First-principles data

Cu4Ga2ScZr (P-6m2)
functional: r2SCAN meta-GGA
electrons per atom (filled shells, Ga 4s): 1.3
band centre from the Fermi level (filled shells, Ga 4s): -7.00 eV
electrons per atom (filled shells, Ga 4p): 2.8
band centre from the Fermi level (filled shells, Ga 4p): -2.97 eV

BaLa2N4Ti (Cmcm)
functional: r2SCAN meta-GGA
electrons per atom (filled shells, Ba 5p): 5.9
band centre from the valence band top (filled shells, Ba 5p): -12.56 eV
electrons per atom (filled shells, La 5d): 1.6
band centre from the valence band top (filled shells, La 5d): -1.74 eV
electrons per atom (filled shells, La 4f): 0.2
band centre from the valence band top (filled shells, La 4f): -1.11 eV

RbVO2(IO3)2 (P-1)
functional: r2SCAN meta-GGA
electrons per atom (filled shells, O 2p): 4.9
band centre from the valence band top (filled shells, O 2p): -2.15 eV

MnNi3Ge2 (P63/mmc)
functional: r2SCAN meta-GGA
electrons per atom (filled shells, Ge 4p): 3.2
band centre from the Fermi level (filled shells, Ge 4p): -4.70 eV

Au2BaCa2 (I4/mmm)
functional: r2SCAN meta-GGA
electrons per atom (filled shells, Ba 5p): 6.0
band centre from the Fermi level (filled shells, Ba 5p): -14.51 eV
electrons per atom (filled shells, Au 5d): 9.8
band centre from the Fermi level (filled shells, Au 5d): -4.80 eV

LaNa2O6Pu (P2_1/c)
functional: r2SCAN+U
electrons per atom (filled shells, La 5d): 1.1
band centre from the valence band top (filled shells, La 5d): -2.26 eV
electrons per atom (filled shells, La 4f): 0.2
band centre from the valence band top (filled shells, La 4f): -1.25 eV
electrons per atom (filled shells, Pu 6d): 1.7
band centre from the valence band top (filled shells, Pu 6d): -2.96 eV

InNbV2 (P4/mmm)
functional: r2SCAN meta-GGA
electrons per atom (filled shells, Nb 4d): 4.4
band centre from the Fermi level (filled shells, Nb 4d): -2.39 eV
electrons per atom (filled shells, V 3d): 3.8
band centre from the Fermi level (filled shells, V 3d): -1.90 eV
electrons per atom (filled shells, In 5s): 1.1
band centre from the Fermi level (filled shells, In 5s): -6.35 eV

Ba3In3Ir (C2/m)
functional: r2SCAN meta-GGA
electrons per atom (filled shells, Ba 5p): 5.9
band centre from the Fermi level (filled shells, Ba 5p): -13.99 eV
electrons per atom (filled shells, Ir 5d): 8.4
band centre from the Fermi level (filled shells, Ir 5d): -1.96 eV
electrons per atom (filled shells, In 5s): 1.5
band centre from the Fermi level (filled shells, In 5s): -5.22 eV

Sc2SbTe (R-3m)
functional: r2SCAN+rVV10
electrons per atom (filled shells, Sc 3d): 1.9
band centre from the Fermi level (filled shells, Sc 3d): -2.83 eV
electrons per atom (filled shells, Sb 5s): 1.6
band centre from the Fermi level (filled shells, Sb 5s): -10.11 eV
electrons per atom (filled shells, Sb 5p): 4.0
band centre from the Fermi level (filled shells, Sb 5p): -3.20 eV

ordered RuTe1.5Se0.5 (Pm)
functional: r2SCAN+rVV10
electrons per atom (filled shells, Se 4p): 4.2
band centre from the Fermi level (filled shells, Se 4p): -4.47 eV

BiAmO3 (C2/m)
functional: r2SCAN meta-GGA
electrons per atom (filled shells, Am 5f): 6.2
band centre from the valence band top (filled shells, Am 5f): -0.96 eV
electrons per atom (filled shells, O 2p): 4.9
band centre from the valence band top (filled shells, O 2p): -4.21 eV

NiSbZr (P-6m2)
functional: r2SCAN meta-GGA
electrons per atom (filled shells, Sb 5p): 3.7
band centre from the Fermi level (filled shells, Sb 5p): -4.08 eV

PtRh3Sn4Sr2 (P-4m2)
functional: r2SCAN meta-GGA
electrons per atom (filled shells, Rh 4d): 8.6
band centre from the Fermi level (filled shells, Rh 4d): -2.28 eV
electrons per atom (filled shells, Pt 5d): 9.2
band centre from the Fermi level (filled shells, Pt 5d): -3.51 eV
electrons per atom (filled shells, Sn 5s): 1.5
band centre from the Fermi level (filled shells, Sn 5s): -7.82 eV

AlAu4ScZn2 (R-3m)
functional: r2SCAN meta-GGA
electrons per atom (filled shells, Al 3p): 2.7
band centre from the Fermi level (filled shells, Al 3p): -4.64 eV

CaO6PtY2 (P2_1/c)
functional: r2SCAN meta-GGA
electrons per atom (filled shells, Y 4d): 1.2
band centre from the valence band top (filled shells, Y 4d): -3.44 eV
electrons per atom (filled shells, Pt 5d): 7.6
band centre from the valence band top (filled shells, Pt 5d): -3.62 eV
electrons per atom (filled shells, O 2p): 5.0
band centre from the valence band top (filled shells, O 2p): -3.01 eV

AuPdPt3 (C2/m)
functional: r2SCAN meta-GGA
electrons per atom (filled shells, Pd 4d): 9.3
band centre from the Fermi level (filled shells, Pd 4d): -2.67 eV
electrons per atom (filled shells, Pt 5d): 9.0
band centre from the Fermi level (filled shells, Pt 5d): -3.07 eV
electrons per atom (filled shells, Au 5d): 9.7
band centre from the Fermi level (filled shells, Au 5d): -4.30 eV

AgCa2Cu3Ga4 (P-4m2)
functional: r2SCAN meta-GGA
electrons per atom (filled shells, Ga 4p): 2.7
band centre from the Fermi level (filled shells, Ga 4p): -2.63 eV

Ca2N4SrW (Pbca)
functional: r2SCAN meta-GGA
electrons per atom (filled shells, W 5d): 3.6
band centre from the valence band top (filled shells, W 5d): -3.14 eV
electrons per atom (filled shells, N 2p): 4.4
band centre from the valence band top (filled shells, N 2p): -1.71 eV

BeCoGaTi (F-43m)
functional: r2SCAN meta-GGA
electrons per atom (filled shells, Ga 4p): 2.4
band centre from the valence band top (filled shells, Ga 4p): -3.64 eV

Li3PuS6Y2 (C2/m)
functional: r2SCAN meta-GGA
electrons per atom (filled shells, Y 4d): 1.8
electrons per atom (filled shells, Pu 6d): 2.1
electrons per atom (filled shells, Pu 5f): 5.3
band centre from the valence band top (filled shells, Pu 5f): -0.61 eV
electrons per atom (filled shells, S 3p): 4.8
band centre from the valence band top (filled shells, S 3p): -2.94 eV

CoHo5Sb2 (Pnma)
functional: r2SCAN+rVV10
electrons per atom (filled shells, Sb 5p): 3.8
band centre from the Fermi level (filled shells, Sb 5p): -3.17 eV

BaAcO2Br (I4mm)
functional: r2SCAN+rVV10
electrons per atom (filled shells, O 2p): 4.9
band centre from the valence band top (filled shells, O 2p): -0.90 eV
electrons per atom (filled shells, Br 4p): 5.5
band centre from the valence band top (filled shells, Br 4p): -2.48 eV

antiperovskite InNSc3
functional: r2SCAN meta-GGA
electrons per atom (filled shells, Sc 3d): 1.7
band centre from the Fermi level (filled shells, Sc 3d): -2.36 eV
electrons per atom (filled shells, In 5s): 1.2
band centre from the Fermi level (filled shells, In 5s): -6.40 eV
electrons per atom (filled shells, In 5p): 2.9
band centre from the Fermi level (filled shells, In 5p): -2.15 eV

Cs2KCmF6 (P-1)
functional: r2SCAN meta-GGA
electrons per atom (filled shells, Cs 5p): 5.9
band centre from the valence band top (filled shells, Cs 5p): -7.23 eV
electrons per atom (filled shells, K 3p): 6.0
band centre from the valence band top (filled shells, K 3p): -11.52 eV
electrons per atom (filled shells, Cm 6d): 1.0
band centre from the valence band top (filled shells, Cm 6d): -3.80 eV